Calculated properties

With RPBE on rescaled r2SCAN geometries, we obtain for (111) cleavage with Be replacing Cu atoms at the fracture plane in copper in Fm-3m, no. 225 (4.52 Be atoms/nm² (1 per 4 primitive surface cells), charge-neutral supercell, cleaved between atomic layers 2.06 Å apart) (remark: not checked against measurements) a relaxed work of separation W_sep (both surfaces combined) of 2.35 J/m2.